Compound, Theory, Interfacial spacing d [Å]
Nb (110) coating on LiYF4 (101), r2SCAN+rVV10, 1.78